Simulation summary

Calculations on 6R-TaS<sub>2</sub> with r²SCAN+SOC yield a density of states N(E) averaged over approximately E<sub>F</sub> ± 0.4 eV of 0.495 states/eV per atom.
Calculations on the v<sub>Ir</sub><sup>0</sup> defect in Sc<sub>4</sub>IrZn<sub>3</sub> (space group P4/mmm, no. 123) (simulation box of 32 atoms) with MS-B86bl yield a density of states N(E) averaged over approximately E<sub>F</sub> ± 0.4 eV of 0.612 states/eV per atom.
Calculations on La3Pt2AuIn3 (space group P-62m) with r²SCAN+rVV10+SOC yield a density of states N(E) averaged over approximately E<sub>F</sub> ± 0.4 eV of 0.571 states/eV per atom.
With OFR2, we obtain for the Cu<sub>Sc</sub><sup>0</sup> defect (next to 2 Cu) in Sc<sub>5</sub>Cu<sub>2</sub> (space group C2/c, no. 15) (simulation box of 28 atoms) a density of states N(E) averaged over approximately E<sub>F</sub> ± 0.4 eV of 0.980 states/eV per atom.
With r²SCAN-L, we obtain for a neutral Zr-on-Pd antisite (site 3 of 4) in MgZr2Pd9 (space group P4/mmm) (24-atom cell) a density of states N(E) averaged over approximately E<sub>F</sub> ± 0.4 eV of 0.451 states/eV per atom.
With DFT-PBEsol, we obtain for a neutral Cu-on-Ni antisite (next to 3 Cu and 9 Ni) in Ni3Cu (space group C2/m) (36-atom cell) a density of states N(E) averaged over approximately E<sub>F</sub> ± 0.4 eV of 1.337 states/eV per atom, a DOS spin polarization near E<sub>F</sub> of -50.93 %, a cell spin magnetic moment of 12.98 μB and a largest single-site spin moment (m<sub>max</sub>) of 0.543 μB.
With r²SCAN+D3(BJ)-ATM, we obtain for Ba<sub>2</sub>AuAg<sub>3</sub>Sn<sub>4</sub> (space group C222, no. 21) a density of states N(E) averaged over approximately E<sub>F</sub> ± 0.4 eV of 0.446 states/eV per atom.
Calculations on RuPt (space group P4/nmm) with r²SCAN+rVV10 yield a density of states N(E) averaged over approximately E<sub>F</sub> ± 0.4 eV of 0.856 states/eV per atom.
Calculations on the v<sub>Ni</sub><sup>0</sup> defect in Rh<sub>5</sub>PtNi<sub>2</sub> (space group I4/mmm, no. 139) (simulation box of 32 atoms) with DFT-PBEsol yield a density of states N(E) averaged over approximately E<sub>F</sub> ± 0.4 eV of 1.490 states/eV per atom, a DOS spin polarization near E<sub>F</sub> of -12.62 %, a cell spin magnetic moment of 13.57 μB and a largest single-site spin moment (m<sub>max</sub>) of 0.852 μB.
Calculations on Ba<sub>2</sub>MgAg<sub>2</sub> (space group P4/mbm, no. 127) with DFT-HSE06 yield a density of states N(E) averaged over approximately E<sub>F</sub> ± 0.4 eV of 0.617 states/eV per atom.
Calculations on Ca2Ag (space group I4/mmm) with DFT-HSE06 yield a density of states N(E) averaged over approximately E<sub>F</sub> ± 0.4 eV of 0.696 states/eV per atom.
With DFT-HSE06, we obtain for Co<sub>3</sub>Al<sub>3</sub>Si (space group R-3m, no. 166) a density of states N(E) averaged over approximately E<sub>F</sub> ± 0.4 eV of 0.255 states/eV per atom, a DOS spin polarization near E<sub>F</sub> of 22.19 % and a largest single-site spin moment (m<sub>max</sub>) of 0.656 μB.